Calculated properties

| formula | case | theory | remark | result |
|---|---|---|---|---|
| pristine MgO (100) facet | F atom (bonded to C; F-C 1.32 Å; one of 2 alike) of intact adsorbed hexafluoroacetylacetone (enol), coverage = 0.71/nm2 | r²SCAN ΔSCF on r²SCAN+rVV10 geometries | its lab check passed, but had no case like this; at best metastable, as a reacted form is lower; a bond of the surface opens | F 1s core-level binding energy (CLBE, from the surface's pre-adsorption vacuum level, aligned to one measured peak) 693.08 eV |
| gaseous InCl2(NHtBu) | name: (tert-butylamido)dichloroindium | binary-encounter-Bethe (BEB) theory on G0W0 levels//ωB97X-D3(BJ) | not checked against measurements | electron energy at the ionization cross section maximum 74 eV |